First-principles data

r2SCAN+U run on VTiInF₆ in C2/c, no. 15 finished: ∂E_g/∂p = -12.7 meV/GPa, calculated dE_g/d ln V = 0.41 eV, calculated V(∂E_g^dir/∂V) = 0.48 eV, logarithmic volume derivative of the magnetic moment = 0.01, bulk modulus of elasticity = 32.1 GPa
r²SCAN run on smithite (AgAsS2) in C2/c finished: 4d-projected electron count per Ag site in the occupied bands = 9.9, centroid of the occupied Ag 4d PDOS (E_VBM = 0) = -3.06 eV, 4s-projected electron count per As site in the occupied bands = 1.8, centroid of the occupied As 4s PDOS (E_VBM = 0) = -10.42 eV, 4p-projected electron count per As site in the occupied bands = 2.7, 3p-projected electron count per S site in the occupied bands = 4.6
r²SCAN run on Y2Pd5Pt5 in Pmmm finished: distance between the nearest palladium and platinum atoms = 2.63 Å, Pt–Pt nearest-neighbor distance = 2.63 Å, distance between the nearest yttrium and palladium atoms = 3.02 Å
r²SCAN run on Mg5AuIn4 in P4/mmm finished: mean Bader charge on magnesium atoms = 1.47 e, mean Bader charge on gold atoms = -2.03 e, mean Bader charge on indium atoms = -1.33 e
r2SCAN+rVV10 run on CuBa in P6₃/mmc, no. 194 finished: Ba-5d N(E_F) per eV per Ba atom = 0.64, Cu-3d N(E_F) per eV per Cu atom = 0.046
r2SCAN+U run on quadruple perovskite Mn₄Cu₃GdO₁₂ finished: spontaneous magnetization = 0.18 T, Fermi-level spin polarization = 100 %
r²SCAN run on SnCr₂MgSe₆ in R3, no. 146 finished: formation energy relative to the convex hull = 82 meV per atom, E_coh per atom = 3.48 eV/atom, mass density = 5.40 g/cc, ΔH_f (incl. SOC) = -0.766 eV/atom
r²SCAN run on AuAg₂SiS₄ in I4̄2m, no. 121 finished: shear modulus μ = 16.8 GPa, Young modulus = 46.7 GPa, Poisson's ratio = 0.39, mass density = 5.49 g/cc, bulk modulus of elasticity = 69.0 GPa, elastic anisotropy index Aᵁ = 0.83
r2SCAN+rVV10 run on C₁₂H₂₄N₂O₂ in P2₁/c, no. 14 finished: energy separation between the two highest valence bands = 0.00 eV
r2SCAN+rVV10 run on C₁₄H₃₂I₄P₂Se₂ in P1̄, no. 2 finished: 2p-projected electron count per C site in the occupied bands = 3.3, 1s-projected electron count per H site in the occupied bands = 0.7, centroid of the occupied H 1s PDOS (E_VBM = 0) = -5.28 eV, 3p-projected electron count per P site in the occupied bands = 2.7, 4p-projected electron count per Se site in the occupied bands = 4.4, centroid of the occupied Se 4p PDOS (E_VBM = 0) = -2.14 eV
r2SCAN+rVV10 run on U₂ScK₃Se₆ in C2/m, no. 12 finished: mean Bader charge on potassium atoms = 0.79 e, mean Bader charge on scandium atoms = 1.80 e, mean Bader charge on uranium atoms = 1.84 e, mean Bader charge on selenium atoms = -1.31 e
r²SCAN run on Ni₂SrAsN in Cmcm, no. 63 finished: 2p-projected electron count per N site in the occupied bands = 4.4, occupied N 2p band center relative to the Fermi level = -3.79 eV
r2SCAN+rVV10 run on TlLuGeTe3 in P21/m finished: ΔH_f = -0.76 eV/atom
r²SCAN run on PtTi₂P₂ in P6₃/mmc, no. 194 finished: real dielectric function ε_1(633 nm) = 0.30, imaginary permittivity ε″ at 633 nm = 19
r²SCAN run on CuIrSiS4 in Imma finished: bulk-to-shear modulus ratio = 1.74, longitudinal sound velocity v_L = 5.96 km/s, v_t = 3.40 km/s, Debye sound velocity v_D = 3.78 km/s, characteristic Debye temperature Θ = 441 K, κ_ph,min = 1.1 W m-1 K-1
r²SCAN run on SnAlPd₆Ba₂ in C2/m, no. 12 finished: principal component of the electric field gradient at the barium site = 3.11 ×10²¹ V/m², quadrupole asymmetry parameter for barium = 0.18, modulus of the barium nuclear quadrupole coupling e²Qq/h = 17.7 MHz, highest Ba NQR frequency = 8.91 MHz, principal component of the electric field gradient at the aluminum site = -4.58 ×10²¹ V/m², quadrupole asymmetry parameter for aluminum = 0.05